Simulation summary

Formula  System  Functional  Remark  Trap energy E_T − E_V for the +3/+2 transition, with respect to the a-HfO2 valence band [eV]  Trap energy E_T − E_V for the +2/+1 transition, with respect to the a-HfO2 valence band [eV]
O vacancy with added N near the amorphous HfO2/amorphous SiO2 interface  at a depth of 2.7 Å in amorphous HfO2 from interface 1  TASK  one site in one model; a metastable level in HSE06; the glass itself may hold the carrier; the defect moves or rebonds away from this site; includes a wider rearrangement of the stack; the same calculation in HSE06 missed its lab check  0.58  0.78